[CCSD(T)//ωB97X-D3(BJ)] gas-phase dissociation InMe2F → InMeF + CH3 (remark: not checked against measurements): BDE(0 K) = 2.67 eV
[HSE06 on r2SCAN geometries] low-density non-crystalline InGaZnO₄ (mass density 5.53 g/cm³), O atom (bonded to 1 In and 2 Ga; 3.48 Å from the defect) at an O vacancy holding two H (charge +2; as one H on metal and a hydroxyl; the missing O was bonded to 2 In and 1 Zn; nearest metals In at 2.1 Å, In at 2.1 Å, Zn at 2.6 Å, Zn at 3.6 Å and Zn at 3.6 Å) (remark: such values missed their lab check; a learned potential made the glass): nuclear quadrupole coupling constant C_Q of ¹⁷O = 5.88 MHz
[r2SCAN+rVV10] amorphous SiO₂ with an areal fluorine density of 4.1 atoms/nm², etch step (*O)SiF3 + HF(g) → *OH + SiF4(g) (HF breaking the last Si-O back bond; once the site has reacted with 1 HF), initial d(Si-F) = 1.56, 1.57, 1.57 Å and d(Si-O) = 1.61 Å at the reacting Si, 1.61 Å bond broken, cell area 1.45 nm² (remark: one patch of a glass that a learned potential made; one site of one small amorphous model; the surface is metastable, as it has a lower form): Si-F distance at the transition state (a bond that the reaction forms) = 1.83 Å, O-H distance at the transition state (a bond that the reaction forms) = 1.16 Å, fluorine–hydrogen separation in the transition state for the bond that breaks = 1.21 Å, silicon–oxygen separation in the transition state for the bond that breaks = 1.78 Å, lower bound on the magnitude of the TS imaginary frequency = 734 1/cm
[r²SCAN] extra La atom in organosilicate glass (SiCOH) with one methyl group to three Si, charge 0 e, most stable site in each amorphous cell, cell-averaged (remark: this method missed its lab check; the glass is a bond-switching model): nearest-neighbour distance from La = 2.20 Å
[RPA@PBEsol//r2SCAN+rVV10] acetic acid adsorbed on β-Si3N4(0001) with 6.0 F and 6.0 NH per nm², intact molecule, surface coverage 0.67 nm^-2 (remark: not checked against measurements): ΔE_ads (negative means binding) = -0.51 eV
[RPBE on rescaled rev-vdW-DF2 geometries] single P-for-Nb substitution 4.1 Å under the terminating Si plane of NbSi₂(101̄2), optimized geometry has P off its nominal site (remark: the same calculation in rev-vdW-DF2 missed its lab check on pure metals; metastable, as a structure with a displaced host atom lies lower): E_form(P_Nb) with respect to PH₃(g) − 3/2 H₂(g) and solid Nb = 3.97 eV
[B2GP-PLYP-D3(BJ)//ωB97X-D3(BJ)] the gas-phase dissociative electron attachment e⁻ + CHFClI → CHFCl⁻ + I (remark: not checked against measurements): thermochemical threshold Eth(0 K) = 0.96 eV
[B3LYP-D4/C-PCM] the aqueous cleavage of the Hf-N bond of Hf(NH2)3-NHHf(NH2)3 (a cluster model of a nitrogen-rich nitride of Hf) by HF, 3 further explicit waters, etchant at 1 mol/L, a path on which the metal first binds the new group (remark: this method missed its lab check; the metal has fewer neighbors than in many solids, so may react far more easily than its film; the metal may hold too few waters; ωB97M-V's barriers on metals are below measured ones; forms with a further bridge, which can be much lower, were left out): free energy difference at 25 °C between the two points that fix the ωB97M-V barrier (upper minus lower) = 34.9 kJ mol⁻¹
[r2SCAN with HSE06 band edges] rutile SnO₂, substitutional palladium on the tin site (PdSn) (remark: less sure for a partly filled d or f shell; the host's gap may be too narrow): (0/+) charge transition level above the VBM = 0.76 eV, (0/+) charge transition level below the CBM = 2.09 eV
[r2SCAN+rVV10] slab model of the monoclinic Hf₀.₅Zr₀.₅O₂ (111) surface (P21/c, free-standing, 5 cation layers), Hf and Zr ordered in alternating planes, 4 × (O → NH) per face per 49 Å² surface cell (remark: not checked against measurements): σ_surf along the 7.29 Å cell vector (tension-positive convention) = 3.06 N/m, surface stress σs perpendicular to the 7.29 Å cell vector (negative if compressive) = 1.02 N/m, surface shear stress magnitude along the 7.29 Å cell vector = 1.19 N/m
[rev-vdW-DF2] the reaction SiClN(CH3)2* → N(CH3)2* + SiCl* on Si-terminated TaSi2(10-12) (remark: not checked against measurements): surface reaction energy ΔE, each adsorbate in its own cell = -0.21 eV
[optB88-vdW//rev-vdW-DF2] the reaction Mo(CH2CHCHCH2)3(g) + 2 H2(g) → Mo(s) + CH2CHCHCH2(g) + 4 C2H4(g) (remark: this method missed its lab check, putting depositions too far uphill): electronic energy change of the reaction, ΔE = 0.18 eV, ΔG_rxn (200 °C, each gas at 1 bar) = -1.85 eV, ΔG_rxn (300 °C, each gas at 1 bar) = -2.30 eV, ΔG_rxn (400 °C, each gas at 1 bar) = -2.73 eV
[transition-state theory on optB88-vdW//r2SCAN+rVV10] model native oxide of W: a-WO₃, 4.1 OH nm⁻², reaction O-H* + MoOCl4 → O-MoCl4(OH)*, at a gas pressure of 10 Pa, in a 1.46 nm² simulation cell (remark: r2SCAN+rVV10 missed its lab check on sticking probabilities; one patch of a glass that a learned potential made; other bonds change too; the saddle may be that of another motion; with estimated vibrations): decadic logarithm of the rate coefficient in s⁻¹ for reaction out of the adsorbed state at 250 °C = 3.6
[r2SCAN+rVV10 on rescaled rev-vdW-DF2 geometries] Zn_Al in NiAl(110) (Al/Ni-terminated, site depth 4.2 Å) (remark: the same calculation in rev-vdW-DF2 missed its lab check on pure metals): reaction energy ΔE for host + Zn(s) → Zn-substituted host + Al(s) = 0.82 eV
[HISS] O vacancy with added N near the amorphous Al₂O₃/amorphous InGa₃Zn₂O₈ interface, depth in a-InGa₃Zn₂O₈ = 0.8 Å, relative to interface 2 (remark: one site in one model; the glass itself may hold the carrier; the same calculation in HSE06 missed its lab check): +1/-1 trap level above the valence band edge of amorphous InGa₃Zn₂O₈ = 2.95 eV
[ωB97M-V without VV10//ωB97X-D3(BJ)] gaseous CoClBr, name: bromochlorocobalt (remark: not checked against measurements): isotropic static electronic polarizability = 9.48 Å³
[HISS] an O vacancy near the interface of amorphous HfO2 on amorphous SiO2, 2.0 Å into the amorphous HfO2 from interface 1, total charge +1, reaction: H in the O vacancy → the vacancy + H on a nearby anion (remark: one path at one site in one model; the products have a lower arrangement; not checked against measurements): reverse barrier = 0.55 eV, energy change of the reaction (products minus reactants) = 2.54 eV
[r2SCAN+rVV10] (110)-oriented Si with an otherwise H-saturated surface, reaction SiCl3* + H* → SiCl2* + HCl(g) (elimination from an adsorbed fragment; the group's Cl leaves with the other site's H, and its Si atom bonds to that site) at two bonded surface atoms (Ge-SiCl3 and Ge-H), computational cell spanning 1.25 nm^2 (remark: the saddle may be that of another motion; so low a frequency is only rough): lower bound on the magnitude of the TS imaginary frequency = 25 1/cm
[r2SCAN+rVV10 on rescaled rev-vdW-DF2 geometries] Pt in place of one Rh atom 3.7 Å below the Rh(100) surface (remark: the same calculation in rev-vdW-DF2 missed its lab check on pure metals): reaction energy ΔE for host + Pt(s) → Pt-substituted host + Rh(s) = -0.08 eV
[r2SCAN+rVV10] SnCl₄ on Ru(0001) with every fcc hollow filled by H, intact molecule, surface coverage 0.99 nm^-2 (remark: not checked against measurements): ΔE_ads (negative means binding) = -0.49 eV
[r2SCAN on r2SCAN+rVV10 geometries] clean TiN(100) slab, Br atom (bonded to Hf, and to Ti of the surface; one of 4 alike) of intact adsorbed HfBr4, adsorbate coverage of 0.86 per nm²: Br Bader charge (ground state) = -0.65 e, QTAIM charge of Br in the presence of the core hole, including the hole's charge = -0.03 e, increase in the adsorbate's Bader electron population with the core hole (an overestimate of the charge transfer) = 0.62
[r²SCAN] indium zinc oxide (amorphous, 1 In per 1 Zn), Zn atom (bonded to 4 O at 1.92 to 2.03 Å) (the lower in coupling of 2 such), sample 3, generated by quenching, no defect introduced (remark: such values missed their lab check; a learned potential made the glass): electric quadrupole interaction constant C_Q(⁶⁷Zn) = -12.5 MHz, electric field gradient asymmetry parameter = 0.79
[r2SCAN+rVV10] Si₃₀C₁₀O₅₅H₃₀ model of organosilicate glass (SiCOH) with a methyl-to-silicon ratio of 1:3, one triplet O2 molecule, transition-state structure in one cell's limiting constriction, whose centre lies 1.66 Å from the nearest atom of the undistorted network, shortest contact 2.32 Å from guest O to host H (remark: the glass is a bond-switching model; the search can miss sites where the gas takes an electron or reacts; what the saddle joins is unconfirmed; the top is approximate, as no saddle converged): net Bader charge on the molecule = -0.03 e, on-molecule spin as a fraction of the free-molecule spin (S/S_free) = 0.99, internuclear distance of the molecule's bond = 1.224 Å, maximum displacement d_max of any glass atom = 1.79 Å, energy cost of deforming the glass = 0.32 eV
[ωB97M-V//ωB97X-D3(BJ)] gaseous Sb(SiH3), name: (silyl)antimony: Sb 5p contribution to the hole orbital after ionisation without geometry relaxation = 94 %, H 1s contribution to the hole orbital after ionisation without geometry relaxation = 4 %, r.m.s. radius of the orbital that loses an electron on vertical ionisation = 1.7 Å
[HSE06] a vacancy of W in free-standing monolayer WSe2 (2H) under 2% biaxial tension (remark: such sites, shapes and spins missed their lab check): overall spin moment when the charge is 0 = 0.0 μB
[CCSD(T)//ωB97X-D3(BJ)] the gas-phase silylation NbF5 + Si2H6 → Nb(SiH3)F4 + SiH3F (remark: not checked against measurements): ΔHr(T = 298 K) = 26.6 kJ mol⁻¹
[transition-state theory on RPBE//r2SCAN+rVV10] hydrogen-passivated silicon (110) surface outside the reaction site, reaction SiHCl3(g) → SiHCl2* + Cl* (dissociative adsorption) at two top atoms that surface each other across a trough (bare Si and bare Si), 1.25 nm² simulation cell (remark: r2SCAN+rVV10 missed its lab check on barriers): log₁₀ of the rate of crossing the barrier from the gas, per free site, in s⁻¹, at p = 1 Torr and T = 400 °C = -4.0, log₁₀ of the rate of crossing the barrier from the gas, per free site, in s⁻¹, at p = 1 Torr and T = 600 °C = -2.7, log₁₀ of the rate of crossing the barrier from the gas, per free site, in s⁻¹, at p = 1 Torr and T = 800 °C = -1.8, log₁₀ of the rate of crossing the barrier from the gas, per free site, in s⁻¹, at p = 1 Torr and T = 1000 °C = -1.2
[GGA-PBEsol] MnP-type PtSi, r²SCAN geometry, b < a < c setting (remark: the lattice has imaginary phonons at 295 K in one or more functionals): G/A (ballistic) across (111) = 0.450 ×10¹⁵ S/m²
[PBE0-D3(BJ)/SMD//B3LYP-D4 with 12 explicit outer waters] dissociation of aqueous [CoCl(H₂O)₅]²⁺ into [CoCl(OH)(H₂O)₄]⁺ and H⁺ (remark: the same calculation in ωB97M-V/SMD missed its lab check; the method's mean absolute error on like measurements is 2.2 log units; a species may have a lower form): acid ionization constant (pK_a) at 25 °C = 2.2
[B3LYP-D4/C-PCM] the third transition state in the aqueous cleavage of the Ta-O bond of TaO(OH)2-OTaO(OH)2 (a cluster model of Ta2O5) by acetic acid, 3 further explicit waters, etchant at 1 mol/L, a path on which the metal first binds the new group; at this point: Ta-O breaks: internuclear distance of the scissile Ta–O bond to the leaving group = 3.084 Å, modulus of the imaginary frequency ωi = 97 1/cm
[GGA-PBEsol] LuB₂C [No. 55], r2SCAN-relaxed structure, c < a < b: average carrier speed at the Fermi level = 6.02 ×10⁵ m/s
[ωB97M-V//r2SCAN+rVV10] W(CO)₆ adsorbate on a fluorinated m-HfO₂(1̄11) slab, 18.3 F atoms/nm², intact molecule, surface coverage 0.76 nm^-2 (remark: not checked against measurements; the surface is metastable, as it has a lower form; a bond of the surface opens): ΔE_ads (negative means binding) = -0.74 eV